Calculated properties

With r2SCAN + T-matrix, we obtain for Al on C's site in 3C-SiC (space group F-43m) (charge +3, 2 unpaired electrons, Al relaxed off the site, like an interstitial beside a vacancy) (remark: not checked against measurements; the defect's scattering is probably a little low; a weak resonance can come from the cell's size; leaves out scattering by the defect's spin or reorientation) a resonant frequency of phonon–defect scattering of 5.0 THz.